Calculations on TiCo4Pt (space group F-43m) with PBEsol+DMFT yield a largest lasting moment of a d shell in the paramagnet of 0.710 μB, a largest instantaneous moment of a d shell of 1.611 μB and a mass enhancement of the quasiparticles of 2.032.

With HSE06, we obtain for cubic Mn$_4$FeRu$_3$Ni$_4$Ga$_4$ (space group P$\bar{4}$3m) (+1.5% uniaxial strain along [111], other dimensions held) a density of states within about 0.4 eV of the Fermi level of 0.336 states/eV per atom, a spin polarisation near the Fermi level of 9.30 % and a largest spin moment on one atom of 3.986 μB.

With PET-MAD-S 1.6+D3(BJ) (machine-learned potential), we obtain for ZnGaF5 (space group Immm) (-3% uniaxial strain along [100]) a volume of 12.1 Å³ per atom.

With MS1, we obtain for monoclinic TiCrNb$_2$C$_4$ (space group C2/m) a density of states within about 0.2 eV of the Fermi level of 0.252 states/eV per atom, a spin polarisation near the Fermi level of -16.56 % and a largest spin moment on one atom of 2.195 μB.

With HISS, we obtain for tetragonal CoSn$_4$ (space group P4/nbm) (+1% biaxial strain in the (001) plane) (remark: doubtful: the cells may differ in a second way, such as a distortion that only some of them made, so their differences needn't come from the stated change) a volume of 21.7 Å³ per atom.

Calculations on LiScO2 (space group R-3m) with mTASK yield a computed band gap of 6.03 eV.

Calculations on AlGaTe2 (space group P4/nmm) (-1.5% biaxial strain in the (001) plane) with HSE06 yield a computed band gap of 0.00 eV.

Calculations on Pb6SSeTe4 (space group Cm) (-3% biaxial strain in the (100) plane) with HSE06 yield a volume of 31.1 Å³ per atom.

With LDA, we obtain for orthorhombic MnS$_2$ (space group Fmm2) a net moment of 0.41 μB per atom.

With r2SCAN+D3(BJ), we obtain for monoclinic C$_8$H$_8$BrNO$_2$ (space group P2$_1$) (at 4 GPa) a longest distance from N to its first shell of neighbours of 1.013 Å and a change in volume of -16.30 %.

With LDA, we obtain for tetragonal W$_3$Ag$_2$Ni (space group P4/mmm) a volume of 14.5 Å³ per atom.

Calculations on La2CoCrO6 (space group R-3) with BEEF-vdW yield a largest spin moment on one atom of 2.619 μB.

Calculations on Zr2SC MAX phase (space group P63/mmc) with r²SCAN yield an energy of formation of -1.59 eV per atom.

With PET-OMat-S (machine-learned potential), we obtain for rhombohedral ScIn$_2$Al$_2$N$_5$ (space group R3m) an energy of formation of -0.78 eV per atom.

With PBEsol, we obtain for Eu4Sb2O (space group I4/mmm) (+0.8% biaxial strain in the (001) plane) a spin polarisation near the Fermi level of 98.52 %, a largest spin moment on one atom of 6.635 μB, an energy relative to the unstrained cell of 1.031 meV/atom and a mean in-plane stress, positive in tension of 0.922 GPa.

With PET-OMAD-S+D3(BJ) (machine-learned potential), we obtain for tetragonal Cs$_2$HI (space group P4/mbm) (+0.5% biaxial strain in the (001) plane) a volume of 37.6 Å³ per atom.

Calculations on trigonal PdCu$_2$Te$_6$ (space group P$\bar{3}$1m) (+1.5% biaxial strain in the (0001) plane, other dimensions held) with PBEsol yield a computed band gap of 0.00 eV.

Calculations on orthorhombic CaLi$_4$P$_2$ (space group Cmmm) with PBEsol (remark: doubtful: two programs disagree under PBEsol) yield a volume of 17.5 Å³ per atom.

With B1WC, we obtain for monoclinic Na2ScCrSe4 (space group P2/m) (all spins aligned parallel) a net moment of 0.38 μB per atom.

With HSE06+D3, we obtain for orthorhombic SiS$_2$ (space group Ibam) (-4.5% biaxial strain in the (010) plane) a computed smallest direct gap of 4.480 eV, a median energy of the optical transitions of 8.866 eV, an energy relative to the unstrained cell of 23.59 meV/atom and a mean in-plane stress, positive in tension of -3.266 GPa.

Calculations on SrFe2Se4 (space group I4/m) (+2.4% biaxial strain in the (001) plane) with r²SCAN yield a computed band gap of 0.00 eV.

Calculations on Ba3PbS4 (space group P4/mmm) with r²SCAN yield an energy of formation of -1.98 eV per atom.

With r²SCAN, we obtain for monoclinic ZrCo$_3$Ge$_4$ (space group Pm) a mean distance from the Co site to its first shell of neighbours of 2.592 Å.

Calculations on monoclinic AlNbO$_4$ (+1.5% uniaxial strain along [010]) with AM05 (remark: doubtful) yield a hole mass (harmonic mean over directions) of 3.140 m_e.

Calculations on trigonal Be$_4$CdS$_5$ (space group P3m1) with SevenNet-0 (machine-learned potential) yield a volume of 16.4 Å³ per atom.

Calculations on monoclinic C$_{10}$H$_8$As$_3$O$_6$V (space group C2) with rVV10 (remark: without LO-TO splitting) yield a top optical phonon of 3102 cm⁻¹.

With TM, we obtain for rhombohedral Cu$_2$In$_2$SnSb (space group R3m) an energy of formation of 0.00 eV per atom.

With HSE06, we obtain for YCr2AlO6 (space group R3) (R3 order with 50% unlike pairs) (remark: not the ground state) a computed band gap of 4.45 eV.

Calculations on tetragonal NiCu$_7$ (space group I4/mmm) with MACE-MPA-0 (machine-learned potential) yield a volume of 11.9 Å³ per atom.

With rev-vdW-DF2, we obtain for CrS2 (space group C2/m) (on the lattice of TiS2) a net moment of 0.68 μB per atom.

Calculations on Fe4Ga3Ge (space group P4/mmm) with HSE06 (remark: doubtful: it relaxed to a cell whose proportions differ from the given one's by over 8%) yield a computed band gap of 0.00 eV.

With HSE06, we obtain for tetragonal ScPt$_2$Ag (space group P4/mmm) a computed band gap of 0.00 eV.